Calculated properties

Q: What does HSE06 on r²SCAN geometries give for an O atom (neighbours Ga at 1.85 Å (which has 5 O), Ga at 1.87 Å (2 O), Ga at 1.96 Å (6 O); 2.94 Å from the defect) at an O vacancy holding one H (charge 0; as H on metal; the missing O was bonded to 3 Ga; nearest metals Ga at 1.6 Å, Ga at 1.8 Å, Ga at 2.3 Å, Ga at 3.4 Å and Ga at 3.5 Å) in Ga-Zn-O in the amorphous phase (Ga:Zn at. ratio 5:1) (remark: not checked against measurements; a learned potential made the glass; this form is never the stable one in HSE06)?
A: The one-third of the trace of the ¹⁷O hyperfine tensor is -55.3 MHz, the ¹⁷O hyperfine tensor eigenvalue closest to zero is -45.5 MHz, the principal value of A(¹⁷O) with the second-largest magnitude is -46.2 MHz and the principal ¹⁷O HFCC (largest in magnitude) is -74.2 MHz.

Task: estimate the r²SCAN+rVV10 result for the rutile modification of TiO₂ ((100) film clamped to the lattice of SnO2, space group Pnn2, the ideal rutile cell's axes) (remark: this method missed its lab check; the cell is polar, so this may be a frozen ferroelectric's response; r2SCAN+rVV10 missed a lab check of how strain shifts anatase's soft mode; undoped rutile TiO2 comes out much too soft).
Answer: frequency of the soft mode polarized along a 176 cm^-1, soft-mode wavenumber along b 179 cm^-1, frequency of the soft mode polarized along c 281 cm^-1, Δε_soft/ε_ion along a 0.56, soft-mode dielectric strength normalised to the sum over all polar phonons (E ∥ b) 0.76 and fractional soft-mode contribution to ε_ion along c 0.84

Task: estimate the PBEsol result for Ga_Al at the 1/2⟨110⟩ edge dislocation in aluminum (Fm3̄m) (b = 1/2⟨110⟩, line direction ⟨112⟩, slip plane (111), defect spacing of 9.8 Å along the line).
Answer: shortest interatomic distance to Ga at the core 2.73 angstrom, Löwdin Q(Ga), core site -0.22 e, distance from the dislocation core center to the most stable site 1.7 angstrom and ΔV/V (Voronoi) of its most favorable site in the clean core 7.5 %

Q: What does RPBE//rev-vdW-DF2 give for the reaction cyclo[C(CH2CH3)(SiH2)CHCHCHCH]* → cyclo[C(CH2CH3)(SiH)CHCHCHCH]* + H* on Ni/Si-terminated NiSi(010) (axes b < a < c) (remark: not checked against measurements)?
A: The ΔE of reaction with adsorbates at infinite separation is -0.27 eV.

Task: estimate the ωB97M-V//ωB97X-D3(BJ) result for gaseous WPhCl4 (name: tetrachloro(phenyl)tungsten) (remark: not checked against measurements).
Answer: adiabatic ionization energy 8.07 eV

Task: estimate the LDA result for perovskite SrTiO3 with 1 C for Ti in 4 formula units (stress-free, space group P1, pseudocubic axes a ≤ b ≤ c) (remark: the same calculation in PBEsol on the r2SCAN+rVV10 structure missed its lab check).
Answer: optical dielectric constant ε_opt (E ∥ a) 4.68, b-axis optical permittivity 4.82 and optical-frequency dielectric constant for E ∥ c 4.86

Q: What does PBEsol ΔSCF on r²SCAN+rVV10 geometries give for a C atom (bonded to 3 H and C; one of 5 alike) of intact adsorbed Nb(OEt)5 on α-cristobalite SiO₂(101) surface with 4.9 single silanol groups per nm² (surface coverage 0.61 nm⁻²) (remark: not checked against measurements)?
A: The core-level C 1s binding-energy shift (relative to C bonded to 3 H and C in gaseous Nb(OEt)5) is -0.57 eV.

Q: What does r²SCAN ΔSCF on r²SCAN+rVV10 geometries give for an O atom (in ClMoO2; bonded to Mo, and to Zn of the surface) of the adsorbed product of the step O-H* + MoO2Cl2 → O-MoO2Cl* + HCl on (0001)-oriented wurtzite-phase ZnO, surface-hydroxylated to 5.6 bridging OH groups/nm² (surface coverage 0.92 nm⁻²) (remark: its lab check passed, but had no case like this; the slab has an unscreened polarization field; the slab's own field lowers the top's lines by roughly 0.2 eV against the substrate's; the product may have lower forms; less sure, as electrons probably drifted into a level that the hole pulls down)?
A: The O 1s XPS binding energy referred to the vacuum level of the surface before adsorption and calibrated to a single measured peak is 533.61 eV and the O 1s core-level shift with respect to the substrate line is 0.33 eV.

Task: estimate the rev-vdW-DF2//r²SCAN+rVV10 result for the etch reaction Ir(s) + 2 HCl(g) + PMe3(g) → IrCl2(PMe3)(g) + H2(g) of elemental Ir in bulk form (Fm-3m) (remark: only r2SCAN+rVV10 has a lab check's verdict).
Answer: overall ΔE per removed atom 0.86 eV

Task: estimate the r²SCAN+rVV10 result for the etch step *Hf + *OH + HCl(g) + H2O(g) → *Hf-Cl + H2O(g) + H2O(g) (HCl turning OH into H2O, with H2O as the proton's relay) on aminated monoclinic HfO₂(001) with bridging NH₂ at 3.8 per nm² and bridging OH at 3.8 per nm² (surface area of 1.06 nm² per cell) (remark: the surface is metastable, as it has a lower form).
Answer: O–Hf distance at the saddle point, longer of two bonds broken by the reaction 2.22 angstrom and lower bound on the imaginary frequency of the first-order saddle point 110 cm^-1

Q: What does HSE06 on r²SCAN geometries give for an O atom (bonded to 3 In; to 3 In and 1 Ga without the defect; 2.30 Å from the defect) at interstitial H (charge -1; as a hydroxyl; nearest metals In at 2.6 Å, Ga at 2.7 Å, In at 2.7 Å, In at 2.7 Å and In at 2.8 Å) in In-Ga-Zn oxide (amorphous, 10:1:1 metal atomic ratio) (remark: such values missed their lab check; a learned potential made the glass; it may ionize in a larger cell; metals trap two of the electrons, and in HSE06 such forms are almost never as stable as charge +1)?
A: The ¹⁷O QCC (C_Q) is 4.68 MHz.

Task: estimate the HSE06-D3(BJ)//r²SCAN+rVV10 result for the reaction NH3(g) + CH3* → NH2* + CH4(g) (exchange with a surface group; the molecule's H atom bonds to the surface group's C atom, and the rest of the molecule stays on the surface) at a surface Ga atom on otherwise clean GaN(10-10), strained by +3.0% in its plane (a neighbouring N bears H, 1.40 nm² cell) (remark: not checked against measurements).
Answer: barrier height referenced to the adsorbed state 1.67 eV, energy of the transition state above the separated reactants 0.09 eV, reverse reaction barrier relative to the adsorbed product state 0.29 eV and Ea,overall incl. desorption (largest energy increase from any state to a later one) 1.74 eV

Q: What does ωB97M-V//ωB97X-D3(BJ) give for the gas-phase DEA reaction TaI₂ + e⁻ → TaI⁻ + I (remark: not checked against measurements; includes a large, rough spin-orbit shift; a ground state's spin is unsure)?
A: The thermochemical reaction threshold ΔE(0 K) is 1.92 eV.

Task: estimate the a collision-limit estimate on ωB97M-V//PBE0-D3(BJ) result for the gas-phase reaction Nb(iBu)F4 → NbF4 + iBu (remark: not checked against measurements).
Answer: upper bound on log10(k∞/s⁻¹) at 200 °C -4.4, upper bound on log10(k∞/s⁻¹) at 300 °C -0.1 and upper bound on log10(k∞/s⁻¹) at 400 °C 2.9

Q: What does scalar-relativistic MP2 give for the isolated neutral Ne–Cl diatomic system (lowest electronic state found, relative to the separated-atom limit) (remark: not checked against measurements)?
A: The interatomic potential energy U(r) at r = 2.8 Å is 0.021 eV.

Q: What does rev-vdW-DF2//r²SCAN+rVV10 give for the reaction P (adatom) + Ge (top layer) → P (top layer) + Ge (adatom) (an adatom's exchange into the top layer) on clean Si(001)-(2×1) with a top layer of Ge (A = 2.36 nm² per surface cell) (remark: not checked against measurements)?
A: The forward activation energy is 0.54 eV and the reverse activation energy is 0.97 eV.

Q: What does PBEsol (partly with r²SCAN force constants) + T-matrix and Boltzmann transport give for the As_Si defect in β-silicon nitride (charge state +1, free-carrier scattering neglected, defect concentration 1 × 10²⁰ cm⁻³) (remark: the same calculation in r2SCAN missed its lab check on dopants that give free carriers; the defect's scattering is probably a little low; this method makes the pure crystal's conductivity far too high)?
A: The in-plane (⊥ c) lattice thermal conductivity at 300 K is 72.7 W m-1 K-1 and the lattice contribution to the thermal conductivity in the c direction at 300 K is 139 W m-1 K-1.

Task: estimate the r²SCAN + Landauer transport result for Mn at a (112̄3)[11̄00] STGB in hcp Ru (substituted for Ru, areal solute concentration 3.63 atoms/nm²) (remark: this method missed its lab check on pure metals' clean boundaries; what a magnetic solute adds depends strongly on the functional; may not be converged).
Answer: RA_↑ 1.26 fΩ m² and spin-down specific resistance 1.33 fΩ m²

Q: What does ωB97M-V/SMD//B3LYP-D4 give for the aqueous cleavage of the Si-O bond of SiF3-OB(OH)3⁻ (a cluster model of borosilicate glass) by acid hydrolysis with H3O⁺ (3 additional explicit water molecules, 1 M etchant, associative mechanism) (remark: this method missed its lab check)?
A: The ΔE‡_elec(gas) contribution to ΔG‡ (25 °C) is 105.6 kJ/mol, the implicit solvation contribution to the free energy barrier at 25 °C is -80.7 kJ/mol, the ΔZPE‡ at 25 °C is -5.6 kJ/mol, the ΔH‡_thermal (25 °C, excl. ZPE) is -4.4 kJ/mol and the entropic barrier −TΔS‡ at 25 °C is 10.3 kJ/mol.

Q: What does r2SCAN give for the interfacial F interstitial in the coincidence cell of tetragonal WSi₂(110) on Ta-terminated WC-type TaN(0001) (one impurity atom per 0.71 nm², near-coincidence match of 4:9 surface cells, in-plane rotation 0.2°, misfit accommodated by straining TaN 3.1% and 2.3%) (remark: this method missed its lab check; an idealized interface, with no sites tried inside the TaN; the host has moments that may be an artifact; the conductor would break within itself first)?
A: The Rice-Wang change in work of separation per solute atom, solute on the WSi₂ fracture surface (negative if embrittling) is -2.54 eV and the change in Griffith work of interfacial separation due to the solute, per unit area, solute on the WSi₂ free surface after cleavage is -0.57 J m⁻².

Task: estimate the scalar-relativistic r²SCAN result for the isolated neutral Be–W diatomic system (lowest-energy electronic solution found).
Answer: E(next) − E(lowest) for the electron configurations found at R = 1 Å 0.79 eV, E(next) − E(lowest) for the electron configurations found at R = 1.1 Å 0.66 eV, E(next) − E(lowest) for the electron configurations found at R = 1.2 Å 0.02 eV, E(next) − E(lowest) for the electron configurations found at R = 1.3 Å 0.61 eV, E(next) − E(lowest) for the electron configurations found at R = 1.5 Å 0.60 eV and E(next) − E(lowest) for the electron configurations found at R = 1.6 Å 0.33 eV

Q: What does HSE06 give for a vanadium substitutional in germanium-I (remark: a further charge may be stable; this method missed its lab check)?
A: The highest stable defect charge state is 0.00 e and the lowest stable net charge is -1 e.

Task: estimate the ωB97M-V/SMD//B3LYP-D4 result for the silicon nitride wet-etch step in which H2O cleaves the Si-N bond of the model cluster Si(NH₂)₃-NHSiF₃ in aqueous solution (model with 3 extra explicit waters, reacting associatively in pure water) (remark: this method missed its lab check; probably overstates the barrier, as another protonated group would leave first; ωB97M-V's Si-N barriers are far below those from measured etch rates).
Answer: free energy of activation ΔG_act (25 °C, max. rise from reactants or any prior minimum, even off-path) 90.7 kJ/mol and log₁₀(k_TST/s⁻¹) per bond (pure H₂O, 25 °C) -3.1

Q: What does RPBE//rev-vdW-DF2 give for Hf(HN(CH3)2)(N(CH3)2)2CpN adsorbed on Hf/N-terminated HfN(100) (remark: the same calculation in rev-vdW-DF2 missed its lab check; the program warned about an electronic state)?
A: The formation energy ΔEf with respect to solid hafnium and gaseous CH₄, NH₃ and H₂ is 10.90 eV.